First-principles data

formula & space group & case & theory & remark & result \\
\hline
GaAs & F-43m & C migration by the interstitial mechanism, zinc-blende, charge 0, unpaired electrons: 2 & hybrid DFT (HSE06) & The search reached its limit of time before it had tried every likely hop, so a lower path is likelier than usual; If the spin changes on the way, to 0 unpaired electrons, the barrier in r2SCAN could be as low as 0.86 eV; If the spin changes on the way, to 0 unpaired electrons, the barrier in HSE06 could be as low as 0.87 eV & 3D migration barrier 1.12 eV \\
polar orthorhombic HfO$_2$ & - & interstitial C (C$_\text{i}$) diffusion, charge state +4 & DFT (r2SCAN) & - & migration energy (E$_m$) parallel to [0 0 1] 0.84 eV; upper bound on the migration barrier in the (0 1 0) plane 1.71 eV; upper limit on E$_{mig}$ for 3D diffusion 2.42 eV \\